First-principles data

Formula, Functional, Sc-O bond length to the leaving ligand in the reactant [angstrom], Summed Wiberg-Mayer bond order to the departing ligand, Relaxed force constant of the bond that breaks [N/m], Total Bader charge of the departing ligand in the reactant complex [e], Electronic dissociation energy to frozen fragments [kJ/mol]
gas-phase reaction ScCl2(OMe) → ScCl2 + OMe, PBE0-D3(BJ), 1.817, 1.06, 414, -0.61, 489
gas-phase reaction ScCp2(OMe) → ScCp2 + OMe, PBE0-D3(BJ), 1.887, 0.91, 269, -0.69, 459